At the one-shot HSE06 on r2SCAN+rVV10 orbitals and geometries level, a substrate-free Hf₀.₅Zr₀.₅O₂ film 8 cation layers thick, cut parallel to the (110) plane of the monoclinic P21/c crystal (alternating Hf/Zr layers, coverage of 3 HCl per 38 Å² surface cell on each side) (remark: this method missed its lab check; sensitive to the arrangement of H; the k-mesh can miss a band edge) shows an ionisation energy (from the bulk band edge, face with the higher vacuum level) of 9.62 eV and an ionisation energy (from the bulk band edge, face with the lower vacuum level) of 9.49 eV.